First-principles data

[r²SCAN+rVV10] BiSbTe3 [P2/m], Zn on Sb's site, an ordered alloy: d_NN(Zn–Te) at q = -1 = 2.59 Å, displacement of Zn from the lattice site in charge state -1 = 1.16 Å